{"formula": "hafnia", "case": "F_i diffusion, polar orthorhombic, charge state -1", "xc": "HSE06 hybrid DFT", "remark": "this method missed its lab check", "[1 0 0] migration barrier [eV]": 0.84}
{"formula": "AlAs", "sg": "F-43m", "case": "Zn migration by the interstitial mechanism, zinc-blende, charge 0", "xc": "HSE06 hybrid DFT", "E_mig for 3D diffusion [eV]": 0.97}
{"formula": "SiGe", "sg": "F-43m", "case": "Al_i diffusion, ordered zinc-blende, charge state +1", "xc": "HSE06 hybrid DFT", "remark": "At the highest saddle the closed shell isn't the lowest electronic state; If the spin changes on the way, to 2 unpaired electrons, the barrier in r2SCAN could be as low as 1.22 eV", "E_mig for 3D diffusion [eV]": 1.39}
{"formula": "WS2", "case": "Co migration by the interstitial mechanism, bulk 2H, charge +1, unpaired electrons: 2", "xc": "HSE06 hybrid DFT", "remark": "In earlier runs, with structures that HSE06 relaxed itself, its barrier was 0.54 eV, so r2SCAN's may not suit this or the later methods; this method missed its lab check", "diffusion barrier in the (0 0 1) plane [eV]": 0.40}
{"formula": "lanthana", "case": "B_i diffusion, hexagonal, charge state +3", "xc": "HSE06 hybrid DFT", "remark": "The lowest form's or the saddle's largest moves, in the smaller cell and then in HSE06, add up to over 0.8 Å, so HSE06's value is less sure; this method missed its lab check", "diffusion barrier in the (0 0 1) plane [eV]": 1.17}
{"formula": "Al2O3", "case": "Sb migration by the interstitial mechanism, corundum, charge -1", "xc": "RPA+ on HSE06's orbitals", "remark": "In r2SCAN a form with the displaced host atom further from the guest, or the host further rearranged, lies up to 0.2 eV below the lowest compact form; this method missed its lab check", "barrier to long-range migration in 3D [eV]": 1.11}
{"formula": "Cu2MgGeSe4", "sg": "I-42m", "case": "Cu_i diffusion, ion charge: 1, path: the easiest", "xc": "r²SCAN on a learned potential's paths", "E_mig [eV]": 0.31}
{"formula": "SnO2", "sg": "P42/mnm", "case": "H migration by the interstitial mechanism, rutile, charge +1", "xc": "HSE06 hybrid DFT", "[0 0 1] migration barrier [eV]": 0.79}
{"formula": "GaN", "case": "Cl migration by the interstitial mechanism, wurtzite, charge -1", "xc": "CCSD(T) embedded in RPA+", "remark": "this method missed its lab check", "diffusion barrier in the (0 0 1) plane [eV]": 1.21}
{"formula": "HZO", "sg": "Pc", "case": "Cr_i diffusion, ordered ferroelectric, charge state +3, unpaired electrons: 3", "xc": "HSE06 hybrid DFT", "[1 0 0] migration barrier [eV]": 3.56}
{"formula": "Ge", "case": "S migration by the interstitial mechanism, diamond-cubic, charge 0", "xc": "HSE06 hybrid DFT", "barrier to long-range migration in 3D [eV]": 1.57}
{"formula": "zirconium dioxide", "case": "H_i diffusion, monoclinic, charge state +1", "xc": "HSE06 hybrid DFT", "remark": "this method missed its lab check", "diffusion barrier in the (1 0 0) plane [eV]": 0.47}
{"formula": "Ag2SiS3", "sg": "P21/c", "case": "silver vacancy (V_Ag) diffusion, ion charge: 1, path: the easiest", "xc": "r²SCAN on a learned potential's paths", "E_mig [eV]": 0.16}
{"formula": "Fe3PdN", "sg": "Pm-3m", "case": "N_i diffusion, path: the easiest", "xc": "r²SCAN on a learned potential's paths", "E_mig [eV]": 1.33}
{"formula": "yttrium fluoride", "sg": "Pnma", "case": "La_i diffusion, orthorhombic, charge state +3", "xc": "r2SCAN meta-GGA", "remark": "In r2SCAN a form with the displaced host atom further from the guest, or the host further rearranged, lies up to 0.4 eV below the lowest compact form", "migration energy in the (1 0 0) plane [eV]": 1.76, "upper bound to the energy barrier for migration in three dimensions [eV]": 2.10}
{"formula": "La2O(CN2)2", "sg": "C2/c", "case": "oxygen vacancy (V_O) diffusion, ion charge: -2, path: the easiest", "xc": "HSE06 on a learned potential's paths", "E_mig [eV]": 1.46}
{"formula": "benitoite-type KCaP3O9", "case": "potassium vacancy (V_K) diffusion, ion charge: 1, path: the easiest", "xc": "HSE06 on a learned potential's paths", "E_mig [eV]": 0.97}
{"formula": "zinc oxide", "case": "vacancy-assisted diffusion of substitutional nitrogen on oxygen sites, wurtzite, charge state +1", "xc": "RPA+ on HSE06's orbitals", "remark": "this method missed its lab check", "diffusion barrier in the (0 0 1) plane [eV]": 1.66}
{"formula": "InP", "sg": "F-43m", "case": "Ni migration by the interstitial mechanism, zinc-blende, charge 0", "xc": "r2SCAN meta-GGA", "E_mig for 3D diffusion [eV]": 0.75}
{"formula": "BN", "sg": "F-43m", "case": "Ge migration by the interstitial mechanism, zinc-blende, charge 0", "xc": "HSE06 hybrid DFT", "E_mig for 3D diffusion [eV]": 6.10}
{"formula": "boron arsenide", "sg": "F-43m", "case": "vacancy-assisted diffusion of substitutional beryllium on boron sites, zinc-blende, charge state -4", "xc": "HSE06 hybrid DFT", "remark": "The guest and the vacancy have formal charges of one sign, so they may repel, and be kept together only by the definition; In r2SCAN a form with the empty site further from the guest, or the host further rearranged, lies up to 0.3 eV below the lowest compact form; The r2SCAN search in 216 sites also met a path whose top is at only about 3.1 eV", "E_mig for 3D diffusion [eV]": 3.68, "peak energy of the highest guest-atom jump [eV]": 1.91}
{"formula": "lithium tantalate", "case": "Ag_i diffusion, rhombohedral, charge state +2, unpaired electrons: 1", "xc": "r2SCAN meta-GGA", "remark": "this method missed its lab check", "diffusion barrier in the (0 0 1) plane [eV]": 1.62}
{"formula": "zinc sulphide", "sg": "F-43m", "case": "In_i diffusion, zinc-blende, charge state +1", "xc": "HSE06 hybrid DFT", "E_mig for 3D diffusion [eV]": 0.33}
{"formula": "silicon carbide", "sg": "F-43m", "case": "Ge_i diffusion, 3C, charge state +4", "xc": "HSE06 hybrid DFT", "E_mig for 3D diffusion [eV]": 4.08}